Q: What does r2SCAN+rVV10 give for La2ZnS4 in Pnma?
A: The total magnetic moment per atom is 0.00 μ_B/atom.

Task: estimate the DFT (r2SCAN) result for monoclinic Sc₂Ir₂B in C2/m, No. 12.
Answer: total magnetic moment per atom 0.00 μ_B/atom

Task: estimate the DFT (r2SCAN) result for hexagonal Ti₂Ni₃Si in P6₃/mmc, No. 194.
Answer: total magnetic moment per atom 0.27 μ_B/atom

Q: What does r2SCAN+rVV10 give for Zn3SnSe5 in C2221?
A: The total magnetic moment per atom is 0.00 μ_B/atom.

Q: What does r2SCAN+rVV10 give for GeSe3S in P31?
A: The total magnetic moment per atom is 0.00 μ_B/atom.

Q: What does DFT (r2SCAN) give for orthorhombic AlRuO₄ in Cmmm, No. 65?
A: The total magnetic moment per atom is 0.00 μ_B/atom.

Q: What does r2SCAN+rVV10 give for monoclinic Tm₂GeTe₄ in P2/c, No. 13 (remark: 4f moments left out)?
A: The total magnetic moment per atom is 0.00 μ_B/atom.

Q: What does r2SCAN+rVV10 give for rhombohedral TeSeO₆ in R3̄, No. 148?
A: The total magnetic moment per atom is 0.00 μ_B/atom.